Simulation summary

We ran PBEsol on ZnSiO3 [P-1, #2] and found that its static dielectric constant is 6.6.

When Ac2PH2Br [P-3m1, #164] is calculated with PBEsol, the static dielectric constant is 15.8.

When ordered Zr0.5Ti0.5GeO4 [Immm, #71] is calculated with r²SCAN+D3(BJ)-ATM, the static dielectric constant is 37.2.

When BaZnCO3F2 [P63/m] is calculated with r²SCAN+D4, the static dielectric constant is 10.0.

We ran PBEsol on AlAsO4 [F-43m, #216] and found that its static dielectric constant is 4.2.

We ran PBEsol on K2LiOCl [P4/mmm, #123] and found that its static dielectric constant is 8.4.

We ran PBEsol on ordered SrZr0.5Ti0.5O3 [Pm, #6] and found that its static dielectric constant is 9.3.

We ran r²SCAN on Ga2GeTe [I-42d, #122] (remark: doubtful) and found that its static dielectric constant is 16.5.

When BaTiN2 [I-42d, #122] is calculated with r²SCAN, the static dielectric constant is 21.8.

We ran PBEsol on ZrSn2SiO8 [Cmm2] and found that its static dielectric constant is 16.1.

When Li5NBr2 [Immm, #71] (P = 8 GPa) is calculated with r²SCAN, the static dielectric constant is 6.3.

We ran PBEsol on MgZn7S4Se4 [P3m1] and found that its static dielectric constant is 9.4.

When LaHfNbO6 [P-31c] (-0.5% biaxial strain in the (0001) plane) is calculated with r²SCAN+D3(BJ)-ATM, the static dielectric constant is 27.6.

We ran PBEsol+D3(BJ) on NaLaOsH6 [F-43m, #216] and found that its static dielectric constant is 11.6.

We ran r²SCAN on Mg2SiSe4 [I-42m, #121] and found that its static dielectric constant is 7.1.

When Be3Zn2SeTe4 [R3m, #160] (-2.25% uniaxial deformation along [11-20]) is calculated with PBEsol (remark: doubtful), the static dielectric constant is 9.6.

We ran r²SCAN on TiSi3C4 [Pmm2, #25] (+0.5% (001) biaxial strain) and found that its static dielectric constant is 13.8.

When KGaSnS4 [I-4] (-1.5% biaxial strain in the (001) plane) is calculated with r²SCAN, the static dielectric constant is 7.3.

When Sc3In3YN7 [R3m, #160] is calculated with PBEsol, the static dielectric constant is 45.0.

When Ca2P2O7 [C2/m, #12] is calculated with PBEsol, the static dielectric constant is 7.6. Measurements on Ca2P2O7 (α, P21/c) find a static permittivity of 7.8 (ceramic, microwave frequency).

When Na3SeO4H [P-43m] is calculated with PBEsol, the static dielectric constant is 7.6.

We ran r²SCAN on Cs3AgO [P63/mmc] and found that its static dielectric constant is 10.0.

We ran r²SCAN on Cu2AlGaSTe3 [P1] (remark: doubtful) and found that its static dielectric constant is 11.4.

We ran PBEsol on Ga3SiCN3 [Pm, #6] and found that its static dielectric constant is 10.6.

When LaYO3 [R-3, #148] is calculated with PBEsol, the static dielectric constant is 19.1. Measurements on LaYO3 (Pnma) find a static permittivity of 29 (film, La2O3 and Y2O3 combined 1:1).

We ran r²SCAN on ordered In0.75Al0.25P0.75Sb0.25 [R3m, #160] (remark: doubtful) and found that its static dielectric constant is 13.0.

We ran r²SCAN on Sr6ZrO8 [Fm-3m, #225] (+4.5% [111] uniaxial strain, lateral dimensions fixed) and found that its static dielectric constant is 16.4.

When SiO2 [P21/c] (-1.6% biaxial strain in the (001) plane) is calculated with r²SCAN, the static dielectric constant is 4.0. In experiments on unstrained SiO2 (phase not stated), the static permittivity is 3.9.

When SnSi2Ge3 [Cm, #8] is calculated with r²SCAN (remark: doubtful), the static dielectric constant is 15.5.

We ran PBEsol on MgCdPtO4 [Imma, #74] (remark: doubtful) and found that its static dielectric constant is 10.0.

When ordered Mg0.5Cd0.25Zn0.25Te [Amm2, #38] is calculated with PBEsol, the static dielectric constant is 9.7.

We ran PBEsol on Ba2GaTaO6 [Fm-3m, #225] and found that its static dielectric constant is 28.3.